Simulation summary

With MACE-MPA-0 (machine-learned potential), we obtain for the As_i^× defect in In6PAs3Sb2 (P3m1) (36-atom cell, μi = μi(pure element)) a formation energy of 0.3 eV.
Calculations on the Ge_Si^× defect (next to 3 Si and 1 Sn) in Si3GeSn2 (P3m1) (24-atom cell, μi = μi(pure element)) with vdW-DF-cx (remark: doubtful: it includes the strain energy of another functional's geometry) yield a formation energy of -0.1 eV.